Compound & Space group & System & Method & Remark & Result \\
\hline
monoclinic hafnium(IV) oxide & - & Si$_{Hf}$–Zr$_{Hf}$ center, charge -1, spin 1/2, about C1 symmetry, nucleus: Zr with 7 O at 2.09 to 2.22 Å, part of the defect, 3.33 Å from the atom with the most spin & HSE & the isotropic part is numerically unsure by about 3 MHz; the isotropic part lacks core polarization & principal ⁹¹Zr hyperfine value (smallest in size) 2.44 MHz; principal ⁹¹Zr hyperfine value (middle in size) 2.55 MHz; principal ⁹¹Zr hyperfine value (largest in size) 3.19 MHz \\
hydrolytic Zr–N bond cleavage with H$_3$O⁺ in acidic aqueous solution (oxidised zirconium nitride surface modelled as a ZrF$_3$-NHZr(OH)$_3$ cluster) & - & hydrolytic pathway, 1 M etchant, 3 added explicit waters & ωB97M-V/SMD//B3LYP-D4 & this method missed its lab check; the metal has fewer neighbors than in many solids, so may react far more easily than its film; the metal may hold too few waters; ωB97M-V's barriers on metals are below measured ones; forms with a further bridge, which can be much lower, were left out & gas-phase electronic part of the Gibbs energy barrier at 25 °C 117.3 kJ/mol; continuum solvation part of the Gibbs energy barrier at 25 °C -49.1 kJ/mol; zero-point part of the Gibbs energy barrier at 25 °C -5.8 kJ/mol; thermal enthalpy part of the Gibbs energy barrier at 25 °C -0.3 kJ/mol; entropic (-TΔS) part of the Gibbs energy barrier at 25 °C 0.3 kJ/mol \\
tetragonal Ru$_2$Al$_3$ & I4/mmm, #139 & vacancy-mediated Pt diffusion, starting from an Pt_Al–V_Al pair, whose minimum-energy arrangement puts Pt on the Ru sublattice & r²SCAN & - & Bader charge of Pt (in the lowest state) -2.27 e; magnetic moment of Pt (in the lowest state) 0.01 μB; relaxation volume (in the lowest state) -6.2 Å³; shortest Pt-Al distance (in the lowest state) 2.57 Å; shortest Pt-Ru distance (in the lowest state) 2.77 Å \\
α-In$_2$Se$_3$-structured bilayer In$_2$S$_3$ with cation coordination 6-4-4-6 and site sequence AcBbA BcCaB from bottom to top & - & anion sites in capitals, lowest plane first, at a biaxial strain of +2% & HSE06-D3(BJ) on r²SCAN+rVV10 geometries & not checked against measurements; a layer's own planes slip at some shifts, so it may keep its form only by symmetry & electrostatic potential step (vacuum above minus below) 41.9 mV \\
amorphous Ga-Zn oxide (Ga:Zn = 1:5) & - & O atom (bonded to 1 Ga and 3 Zn; to 1 Ga and 2 Zn without the defect; 2.59 Å from the defect) at an O vacancy holding two H (charge +2; as one H on metal and a hydroxyl; the missing O was bonded to 1 Ga and 3 Zn; nearest metals Ga at 1.7 Å, Zn at 2.1 Å, Zn at 2.1 Å, Zn at 2.3 Å and Zn at 3.4 Å) & r²SCAN & such values missed their lab check; a learned potential made the glass & quadrupole coupling C_Q of ¹⁷O -1.44 MHz; field-gradient asymmetry η 0.54 \\
hydroxylated monoclinic ZrO$_2$($\bar{1}$11) surface (4.5 bridging OH/nm²) & - & N atom (bonded to 3 C; one of 2 alike) of intact adsorbed 1,3-dimethylimidazol-2-ylidene, adsorbed at an areal density of 0.75/nm² & HSE06 ΔSCF on r²SCAN+rVV10 geometries & its lab check passed, but had no case like this; a bond of the surface opens & core-level N 1s binding energy (from the vacuum level of the adsorbate-free surface, calibrated to one measured line) 405.86 eV \\
ferroelectric lithium metaniobate & - & Ar$_{i}$ & r²SCAN & the guest may have taken a host atom's site & Bader charge of the Ar atom (defect charge +4) 0.00 e; Bader charge of the Ar atom (defect charge +3) -0.01 e; Bader charge of the Ar atom (defect charge +2) -0.02 e; Bader charge of the Ar atom (defect charge 0) -0.04 e \\
Co(CO)3(NO) adsorbed on TiN(111), with a full layer of NH in the places of the next N & - & coverage 1.08 per nm², intact & r²SCAN+rVV10 in VASP & not checked against measurements; an idealized termination & adsorption energy (negative if bound) -0.56 eV \\